Q: What does HSE06 give for a RhSn2(111) slab (space group #225) (10.9 Å film)?
A: The E_vac − EF is 4.5 eV.

Q: What does HSE06 give for Na2AgAsS4 (space group #31) (remark: doubtful)?
A: The Im(ñ) at 589 nm is 0.000.

Q: What does PBEsol give for a WMoC(100) slab (space group #29) (6.0 Å film)?
A: The surface formation energy is 3.5 J/m².

Task: estimate the mBEEF result for yttrium(III) selenide (Y2Se3) (space group #15) (remark: doubtful).
Answer: effective mass of electrons 0.43 mₑ

Q: What does HSE06 give for V_Mo^{0} in TaNb2Mo2Si10 (space group #69) (45-atom cell)?
A: The DOS near EF (about ±0.4 eV) is 0.287 states/eV per atom.

Task: estimate the r²SCAN result for Zn_Ag in AgGa2Al5 (space group #12) (1 in 4).
Answer: lattice constant a 7.929 Å, cell length b 8.130 Å, unit-cell parameter c 5.631 Å, ⟨dNN⟩ (dopant site, 12-fold coordination) 2.824 Å and atomic volume change ΔΩ/Ω0 -0.547 %

Task: estimate the AM05 result for the (10-10) surface of CsKNa2Te2 (space group P-3m1) (9.3 Å film).
Answer: calculated Eg (direct) 1.537 eV

Q: What does B1WC give for In_Ga^{0} in MgInGaTe4 (space group #82) (35-atom cell)?
A: The calculated widest DOS gap near the Fermi level EF is 2.166 eV and the calculated energy gap between occupied and unoccupied states is 2.166 eV.

Q: What does HSE06 give for Pb_Sb in Zr3Ti3GaSb2 (space group #189) (1 in 6)?
A: The substitutional energy is 1.6 eV.

Task: estimate the PET-OMat-S (machine-learned potential) result for V_Al^{0} (site 1 of 3) in Ga3Al3PAs5 (space group #1) (24-atom cell, from the pure elements).
Answer: energy of formation 4.0 eV

Q: What does r²SCAN give for a neutral Hf interstitial in HfZr3O8 (space group C222) (36-atom cell) (remark: doubtful: a label or description may not fit the structure that was computed)?
A: The calculated widest DOS gap near the Fermi level EF is 3.207 eV and the calculated energy gap between occupied and unoccupied states is 0.456 eV.

Q: What does HSE06+D3(BJ) give for a RbKBrI(110) slab (space group #123) (10.4 Å film)?
A: The electron affinity χ is 1.4 eV.

Task: estimate the MS1 result for ScInBiO2 (space group #107).
Answer: average volume per atom 18 Å³/atom

Task: estimate the MACE-MPA-0 (machine-learned potential) result for RhPdAgIn (space group F-43m).
Answer: average volume per atom 17 Å³/atom

Q: What does MACE-MPA-0 (machine-learned potential) give for Fe_Nb in NbMoSe2Te2 (space group #187) (1 in 4) (remark: doubtful: it includes the strain energy of another functional's geometry)?
A: The substitutional energy is 2.6 eV.

Task: estimate the r²SCAN result for Ge_Al in BiRu2AlO6 (space group #146) (1 in 4).
Answer: lattice constant a 5.207 Å, unit-cell parameter c 14.62 Å, ⟨dNN⟩ (dopant site, 6-fold coordination) 1.921 Å and atomic volume change ΔΩ/Ω0 0.867 %

Task: estimate the r²SCAN result for LaAgSe2O8 (space group P-3m1).
Answer: ΔHf -1.4 eV per atom

Q: What does rVV10 give for TlCuS (space group #129)?
A: The arithmetic mean of the Voigt and Reuss shear moduli is 8.89 GPa, the VRH Young's modulus is 24.61 GPa, the elastic stiffness coefficient c11 is 62.56 GPa, the elastic stiffness coefficient c12 is 18.74 GPa, the elastic stiffness coefficient c13 is 30.96 GPa and the elastic stiffness coefficient c33 is 36.61 GPa.

Task: estimate the rev-vdW-DF2 result for an atomically thin sheet of TiSn2Se6 (space group #12) (2 layers).
Answer: E_vac − EF 5.9 eV

Q: What does r²SCAN give for the (101) surface of RhPtCu4 (space group P4/mmm) (10.5 Å film)?
A: The nearest-neighbor distance averaged over all atoms is 2.490 Å, the film thickness measured between the outermost atomic centers is 9.308 Å and the minimum nearest-neighbour distance is 2.415 Å.

Task: estimate the PBEsol result for As_i^{0} in ordered In0.75Ga0.25As (space group #6) (32-atom cell).
Answer: net spin magnetic moment per cell 0.926 μB and highest spin magnetic moment among all atomic sites 0.211 μB

Task: estimate the PET-OMat-S (machine-learned potential) result for a neutral P vacancy (site 1 of 4) in InGa5P6 (space group Pmm2) (24-atom cell, from the pure elements).
Answer: energy of formation 3.2 eV

Task: estimate the PET-MAD-S 1.6 (machine-learned potential) result for Si_Ga (12-fold site) in Y4PtGa12 (space group #229) (1 in 24).
Answer: substitutional energy 0.5 eV

Task: estimate the PBEsol result for V_Mg^{0} (next to 2 Ag, 5 La, 4 Mg and 1 Pt) in Mg4La2PtAg (space group #38) (32-atom cell, from the pure elements).
Answer: energy of formation 1.5 eV